Crystal	Symmetry	System	Functional	avg. 1NN radial relaxation around the defect (+ outward, − inward) [Å]	max. displacement of host atoms [Å]
SrCaMgPAs	Cmc2_1	neutral Sr antisite on the Ca site, 60-atom supercell	r²SCAN	0.051	0.146
In6P2As3Sb	P2/m	neutral As-site vacancy (site 1 of 2), 24-atom supercell	r²SCAN	0.099	0.126
Nb2W3Mo2	R-3m	neutral W vacancy (next to 1 Mo, 3 Nb and 4 W), 28-atom cell	r²SCAN	-0.032	0.109
ordered Sn0.125Ge0.625Si0.25	Pm	neutral Ge antisite on the Sn site, 32-atom supercell	r²SCAN	-0.138	0.140